wurtzite BeO in P63mc, gallium replacing beryllium (GaBe), in the q = +1 charge state by HSE06 (partly with r²SCAN force constants) + T-matrix (remark: not checked against measurements; the defect's scattering is probably a little low; a charged defect's resonance can depend on the cell's size) -> lowest resonant phonon-scattering frequency, sharp or broad, from the scattering phase shifts 5.2 THz
amorphous In-Zn-O with In:Zn = 5:1, In atom (neighbours O at 2.11, 2.16, 2.19 and 2.24 Å; H at 1.78 Å; nearest metal In at 3.17 Å; 1.78 Å from the defect) at an O vacancy holding two H (charge +2; as one H on metal and a hydroxyl; the missing O was bonded to 3 In; nearest metals In at 2.0 Å, In at 2.3 Å, In at 2.7 Å, Zn at 2.8 Å and In at 3.5 Å) by LAK on r²SCAN geometries (remark: such values missed their lab check, which had only other elements; a learned potential made the glass) -> ¹¹⁵In nuclear quadrupole coupling constant (C_Q) -275 MHz, EFG asymmetry parameter η 0.42
InF3(01-12), ligand transfer F* + SiHCl(CH3)2 → H* + SiFCl(CH3)2, which hands H to a top In atom (originally bonded to 6 F), in-plane supercell area: 1.17 nm2 by transition-state theory on HSE06-D3(BJ)//r²SCAN+rVV10 (remark: r2SCAN+rVV10 missed its lab check on barriers; other bonds change too; the products lie above the transition state) -> log10 of the pseudo-first-order rate constant in s⁻¹ per free site, from the gas at 1 Torr and 150 °C 3.2, log10 of the pseudo-first-order rate constant in s⁻¹ per free site, from the gas at 1 Torr and 250 °C 2.7, log10 of the pseudo-first-order rate constant in s⁻¹ per free site, from the gas at 1 Torr and 350 °C 2.3
amorphous mixed oxide of indium, gallium and zinc in the atomic proportions 3:2:1, In atom (bonded to 7 O at 2.10 to 2.62 Å), melt-quench model no. 4, without defects by r2SCAN (remark: such values missed their lab check, which had only other elements; a learned potential made the glass) -> ¹¹⁵In nuclear quadrupole coupling constant (C_Q) -319 MHz, EFG asymmetry parameter η 0.75
rutile O2Ti, technetium replacing titanium (TcTi), charge +1, spin 1, about C2 symmetry, nucleus: Ti with 6 O at 1.88 to 2.03 Å, 3.01 Å from the atom with the most spin, mean of 2 alike by HSE06 -> net spin within the atom's Voronoi cell 0.007 electrons, integrated s spin density inside the atomic PAW sphere 0.003 electrons, atomic p spin population ρp (PAW sphere) 0.002 electrons, Nd↑ − Nd↓ in the atom's PAW sphere 0.004 electrons
rutile-structured TiO2 with 2 yttrium substituted for titanium and 1 missing oxygen atom per 8 formula units, most stable configuration found, (110)-oriented film coherently strained on IrO2, Cm symmetry, ideal rutile axes with a ≤ b by PBEsol (remark: not checked against measurements; the rutile cell may be better seen as another phase, as it has trigonal-prismatic sites; the rutile cell is partly reconstructed; for one orientation of the dopants; the film keeps a shear from its dopants' order) -> lattice constant a 4.548 Å, unit-cell edge length b 4.825 Å, cell length c 3.161 Å
gaseous Co(CF3)(CO)4, name: tetracarbonyl(trifluoromethyl)cobalt by PBE0-D3(BJ)//ωB97X-D3(BJ) (remark: not checked against measurements; the double hybrid and the other functionals disagree) -> IP_vert 8.94 eV, first adiabatic ionization energy 8.17 eV, electron affinity at the fixed neutral geometry 0.50 eV, EA_ad 1.33 eV, first VDE of the corresponding monoanion 2.46 eV
hexagonal Re in P63/mmc, vacancy-assisted calcium migration, substituting for Re, as a complex with a vacant Re site by r2SCAN (remark: not checked against measurements; may not be converged with the cell's size) -> solute–vacancy binding energy (positive = attractive) 1.13 eV
the product complex of the gas-phase ligand exchange BCl2CH3 + Al(CH3)3 → BCl(CH3)2 + Al(CH3)2Cl, singlet by ωB97X-D3(BJ) -> r_Al–Cl (bond formed during the reaction) 2.29 Å, Mayer bond order for the aluminum–chlorine bond established in the course of the reaction 0.64
α-cristobalite SiO2(101) with 4.9 single silanols per nm², band of the O-H stretch of weakly hydrogen-bonded OH bonded to Si (the higher in wavenumber of 2 such; 2 modes per cell) at the reacting site before the step O-H* + Hf(MeCp)2Me(OMe) → O-Hf(MeCp)2Me* + MeOH, 1.6 nm² cell by rev-vdW-DF2 (remark: not checked against measurements) -> out-of-plane IR intensity per cell 7.2 km/mol
second transition state in the aqueous cleavage of the Sn-O bond of Sn(OH)3-OGa(OH)2(H2O) (a cluster model of an oxide of In, Ga, Zn or Sn, such as IGZO or ITO) by oxalic acid, 3 further explicit waters, etchant at 1 mol/L, a path on which the metal first binds the new group; at this point: Sn-O forms by B3LYP-D4/C-PCM -> forming Sn–O bond distance 2.744 Å, angle between the forming bond and the leaving-group bond 72 deg
HfO4Zr in P21, rhodium replacing hafnium (RhHf), atomically ordered alloy by DD-RSH-CAM -> nearest-neighbour distance dNN of Rh (neighbour: O), charge 0 1.93 Å, Δr(Rh) from the lattice site, q = 0 0.28 Å, nearest-neighbour distance dNN of Rh (neighbour: O), charge -1 1.98 Å, Δr(Rh) from the lattice site, q = -1 0.34 Å, nearest-neighbour distance dNN of Rh (neighbour: O), charge -2 2.07 Å, Δr(Rh) from the lattice site, q = -2 0.29 Å
amorphous In-Ga-O with In:Ga = 1:1, Ga atom (bonded to 4 O; 2.34 Å from the defect) at two interstitial H from a split H2 (charge 0; as one H on metal and a hydroxyl; the metals nearest to either H are In at 1.8 Å, Ga at 2.3 Å, In at 2.7 Å, In at 2.7 Å and In at 2.8 Å) by LAK on r²SCAN geometries (remark: such values missed their lab check; a learned potential made the glass) -> ⁷¹Ga quadrupolar coupling constant C_Q 21.1 MHz
HfSiO4 in I41/amd, P on Si's site next to Ti on Hf's site, charge -3, spin 1, about C1 symmetry, nucleus: Si with 4 O at 1.65 to 1.74 Å and 1 P at 2.33 Å, 3.53 Å from the atom with the most spin by r²SCAN on HSE06 geometries -> net spin within the atom's Voronoi cell 0.006 electrons
amorphous mixed oxide of indium, gallium and zinc in the atomic proportions 4:1:1, In atom (neighbours O at 2.07, 2.11, 2.18 and 2.21 Å; H at 1.98 Å; nearest metal In at 3.26 Å; 1.98 Å from the defect) at an O vacancy holding one H (charge -1; as H on metal; the missing O was bonded to 4 In; nearest metals In at 1.8 Å, In at 2.1 Å, In at 2.5 Å, In at 2.5 Å and Ga at 3.4 Å) by HSE06 ΔSCF on r²SCAN geometries (remark: not checked against measurements; a learned potential made the glass; it may ionize in a larger cell; metals trap two of the electrons, and in HSE06 such forms are almost never as stable as charge +1; without the cell's charged background, about 0.2 eV higher per unit of positive charge) -> In 3d chemical shift in binding energy, referenced to the average of all In sites in the defect-free film 0.26 eV
reaction Rh(MeCp)(chd)* → Rh(MeCp)* + chd* on Rh(211) precovered with 1.7 (MeCp) per nm², 1.78 nm² cell, chd: 1,3-cyclohexadiene by r²SCAN+rVV10//rev-vdW-DF2 (remark: the same calculation in rev-vdW-DF2 missed its lab check on clean surfaces' barriers; the layer has a lower arrangement that the search missed; DFT didn't follow the whole path; the slab's lower magnetic state isn't used; the clean surface's value is doubtful; it binds differently on the clean surface) -> change in apparent activation energy relative to the clean surface, both measured from the gas phase 1.98 eV
CH3CH2NH2* → CH2CH2NH2* + H* on Co/Si-terminated CoSi2(110) by rev-vdW-DF2 -> C-H bond length in the transition state (breaking bond) 1.56 Å, magnitude of the imaginary vibrational wavenumber at the saddle point, slab kept rigid 898 cm^-1, net Bader charge of the adsorbate at the transition state -0.26 e, zero-point vibrational energy correction to the forward reaction barrier -0.14 eV
LiF(100), top Li atom (originally bonded to 5 F) carrying 1 DME (DME = 1,2-dimethoxyethane), in-plane supercell area: 1.18 nm2 by r²SCAN+rVV10 -> Bader charge of the Li atom 0.92 e, combined Bader charge of the ligands -0.01 e, outward relaxation of the Li atom 0.21 Å, minimum Li-surface bond length 2.00 Å, no. of Li-surface bonds left 5
cubic diamond (C), tungsten at a substitutional site (WC), spin magnetic moments of 1 and 0 μB in charge states -1 and -2, respectively, metastable in charge state -1 by HISS (remark: such values missed their lab check) -> structural relaxation energy of the q = -1 state from the atomic positions of the q = -2 state 0.39 eV, Huang–Rhys factor S for relaxation in charge state -1 from the geometry of charge state -2 11, accepting-mode phonon energy ħΩ for charge state -1, along the -1/-2 configuration coordinate 35 meV, structural relaxation energy of the q = -2 state from the atomic positions of the q = -1 state 0.44 eV, Huang–Rhys factor S for relaxation in charge state -2 from the geometry of charge state -1 13, accepting-mode phonon energy ħΩ for charge state -2, along the -1/-2 configuration coordinate 35 meV
otherwise H-passivated (110) surface of Si, band of the symmetric Ga-Cl stretch of Cl bonded to Ga (mixed with the Si-Ga stretch of Ga bonded to two Cl and Si; motion of the slab's own bonds; one mode per cell) at the reacting site after the step GaCl3(g) → GaCl2* + Cl* (at two bonded surface atoms (bare Si and bare Si)), slab model with a cell area of 1.3 nm² by PBEsol (remark: the product may have lower forms) -> mean length of the bonds involved in the stretch 2.143 Å
amorphous mixed oxide of indium, gallium and zinc in the atomic proportions 1:1:2, O atom (bonded to 1 In and 2 Ga; 3.12 Å from the defect) at an O vacancy with one H 3.7 Å away (charge -1; as H on metal; the missing O was bonded to 2 Ga and 1 Zn; the metals nearest to the vacant site are Zn at 1.4 Å, In at 1.9 Å, Zn at 2.3 Å, Ga at 3.0 Å and Zn at 3.3 Å) by HSE06 on r²SCAN geometries (remark: such values missed their lab check; a learned potential made the glass; metals trap two of the electrons, and in HSE06 such forms are almost never as stable as charge +1) -> ¹⁷O quadrupolar coupling constant C_Q 5.21 MHz
H–Ge(111) (one H on each surface Ge), ordered monolayer of the alkene C12H7F17 (Ge-H* + R-CH=CH2 → Ge-CH2CH2R*, R = 1H,1H,2H,2H-perfluorodecyl) by rev-vdW-DF2 (remark: this kind of calculation missed its lab check) -> grafting density giving the lowest per-molecule energy (of 2.41, 2.89 and 3.61) 2.89 molecules/nm²
pristine Al(111) surface, reaction F* + SiF3* → SiF4 (ligand's removal by a reducing agent's fragment; following SiF4 → SiF3* + F*; the grafted Si is bonded to one Al of the surface), 1.10 nm² simulation cell by rev-vdW-DF2//r²SCAN+rVV10 (remark: not checked against measurements; other bonds change too; the reference surface isn't in its lowest form) -> reverse barrier height with respect to the products in their adsorbed state 0.25 eV
o-HfO2 in Pca21, hydrogen–yttrium defect pair (H_i–Y_Hf), charge +1, C1 symmetry, local vibrational mode: the highest of 2, mainly a stretch of O-H by r2SCAN -> harmonic vibrational frequency 3605 cm^-1, harmonic vibrational frequency of the deuterated defect (H → D) 2621 cm^-1, harmonic wavenumber after ¹⁶O → ¹⁸O isotopic substitution of one oxygen atom 0.97 Å from the defect's hydrogen 3594 cm^-1
Ti5Si3 in P63/mcm, La migration by the vacancy mechanism, on Ti's site, paired with a vacancy of Ti by r2SCAN (remark: not checked against measurements) -> solute–vacancy binding energy (positive = attractive) 0.63 eV
wurtzite AlN in P63mc, scandium–boron defect pair (ScAl–BAl), most stable geometry for each charge state by HSE06 (remark: its two charges lie on unlike sites or axes; not checked against measurements) -> (+1/0) charge transition level above the VBM at -1.5% hydrostatic volume change 0.700 eV, (+1/0) charge transition level above the VBM at +1.5% hydrostatic volume change 0.944 eV, Fermi level above EV at which the stable charge state changes between +1 and 0, with -2% biaxial strain in the (001) plane 0.751 eV, Fermi level above EV at which the stable charge state changes between +1 and 0, with +2% biaxial strain in the (001) plane 0.910 eV, CTL (+1/0) from the valence band edge at -1% strain, [100] uniaxial loading, most favourable orientation 0.872 eV, CTL (+1/0) from the valence band edge at +1% strain, [100] uniaxial loading, most favourable orientation 0.856 eV
hexagonal NTa in P-62m, interstitial rhenium diffusion by optB86b-vdW on r²SCAN geometries (remark: not checked against measurements) -> migration barrier Em (∥ [001]) 2.34 eV, barrier to long-range 3D migration 2.98 eV
inward diffusion of H at the Ni-terminated δ-Ni2Si(100) surface, axes b < a < c, the most weakly bound atom of an adsorbed layer of 9.6 H atoms/nm² (5 per cell), with the others left on the surface, from its most stable site on the surface to that up to 2.15 Å deep, no tunneling by r²SCAN+rVV10 + harmonic transition-state theory on rescaled rev-vdW-DF2 geometries and vibrations (remark: not checked against measurements; metastable, as a structure with two adatoms bonded lies lower) -> log10 of the rate coefficient in 1/s at 200 °C -1.1, log10 of the rate coefficient in 1/s at 300 °C 1.4, log10 of the rate coefficient in 1/s at 400 °C 3.1
amorphous In-Ga-O with In:Ga = 2:1, In atom (bonded to 4 O and 1 H; to 5 O without the defect; 1.97 Å from the defect) at interstitial H (charge -1; as H on metal; nearest metals In at 1.9 Å, In at 2.0 Å, In at 2.3 Å, Ga at 3.2 Å and In at 3.3 Å) by r2SCAN (remark: such values missed their lab check, which had only other elements; a learned potential made the glass; usually not the lowest form at this charge) -> ¹¹⁵In nuclear quadrupole coupling constant (C_Q) -219 MHz, EFG asymmetry parameter η 0.63
cubic NTi in Fm-3m, C bound to the Ti vacancy, 1-fold N-coordinated C, matrix N moved away from the lattice positions by r2SCAN (remark: rough, from a coarse k-mesh) -> defect relaxation volume 4.1 Å^3
regular nitrogen atom near the interface of Si3N4 on silicon(001), 0.1 Å into the Si from interface 1, total charge +1, reaction: H in a bond of the channel → H on the interface's N by HSE06 + transition-state theory with a kT/h prefactor (remark: one path at one site in one model; not checked against measurements) -> log10 of the ZPE-corrected forward rate constant in s⁻¹ at 125 °C -0.3, log10 of the ZPE-corrected forward rate constant in s⁻¹ at 400 °C 5.4
2×1-reconstructed Si0.5Ge0.5(100) surface, one F per dimer atom, etch step F2(g) → F (on a further Ge) + F (on its neighbour Ge and a further Ge), with the surface's Ge-Ge parted (the first reaction of F2 near the Si-Ge back bond of (*Ge)2SiF2; once the site has reacted with 1 F2), near the site: one Ge atom starts bonded to Si at 2.37, Ge at 2.43, Ge at 2.44, Ge at 2.44 Å, 1.22 nm² cell by transition-state theory on rev-vdW-DF2//r²SCAN+rVV10 (remark: r2SCAN+rVV10 missed its lab check on barriers; another bond may react more easily; one random arrangement of the alloy) -> log10 of the pseudo-first-order rate constant in s⁻¹ per free site, from the gas at 1 Torr and 25 °C 4.4, log10 of the pseudo-first-order rate constant in s⁻¹ per free site, from the gas at 1 Torr and 250 °C 4.0, log10 of the pseudo-first-order rate constant in s⁻¹ per free site, from the gas at 1 Torr and 600 °C 3.9